Calculated properties

| Formula | Case | Theory | Remark | Result |
|---|---|---|---|---|
| amorphous InGaZnO4 | In atom (bonded to 6 O; to 5 O without the defect; 3.86 Å from the defect) at interstitial H (charge -1; as H on metal; nearest metals In at 1.7 Å, Ga at 1.9 Å, Ga at 2.9 Å, In at 3.4 Å and In at 3.5 Å) | LAK on r2SCAN geometries | such values missed their lab check, which had only other elements; a learned potential made the glass; usually not the lowest form at this charge | ¹¹⁵In C_Q -190 MHz |
| amorphous phase of In-Ga-Zn-O with 3:1:2 cation stoichiometry | In atom (bonded to 6 O; 3.73 Å from the defect) at interstitial H (charge -1; as H on metal; nearest metals Zn at 1.6 Å, Zn at 1.7 Å, Ga at 3.1 Å, In at 3.3 Å and In at 3.3 Å) | r²SCAN | such values missed their lab check, which had only other elements; a learned potential made the glass; usually not the lowest form at this charge; the sign means little, as η is near 1 | ¹¹⁵In C_Q -154 MHz; quadrupolar asymmetry parameter η$_Q$ 0.98 |
| amorphous In-Ga-Zn oxide (In:Ga:Zn = 4:1:1) | In atom (bonded to 5 O and 1 H; to 6 O without the defect; 1.81 Å from the defect) at interstitial H (charge -1; as H on metal; nearest metals Zn at 1.8 Å, In at 1.8 Å, In at 2.8 Å, Ga at 2.9 Å and In at 3.0 Å) | LAK on r2SCAN geometries | such values missed their lab check, which had only other elements; a learned potential made the glass; usually not the lowest form at this charge | ¹¹⁵In C_Q 235 MHz |
| am-In$_2$O$_3$ | In atom (bonded to 7 O; 3.59 Å from the defect) at an O vacancy (charge 0; the missing O was bonded to 3 In; nearest metals In at 1.5 Å, In at 1.8 Å, In at 3.0 Å, In at 3.6 Å and In at 3.7 Å) | LAK on r2SCAN geometries | such values missed their lab check, which had only other elements; a learned potential made the glass | ¹¹⁵In C_Q -115 MHz |
| amorphous In-Ga mixed oxide with a molar In-to-Ga ratio of 3:1 | In atom (bonded to 6 O; 2.31 Å from the defect) at an O vacancy holding one H (charge +1; as H on metal; the missing O was bonded to 3 In and 1 Ga; nearest metals Ga at 1.8 Å, In at 2.3 Å, In at 2.4 Å, In at 2.8 Å and In at 3.7 Å) | LAK on r2SCAN geometries | such values missed their lab check, which had only other elements; a learned potential made the glass | ¹¹⁵In C_Q -342 MHz |
| amorphous phase of In-Ga-Zn-O with 10:1:1 cation stoichiometry | In atom (bonded to 6 O at 2.13 to 2.22 Å), defect-free, quenched sample 3 | LAK on r2SCAN geometries | such values missed their lab check, which had only other elements; a learned potential made the glass | ¹¹⁵In C_Q 140 MHz |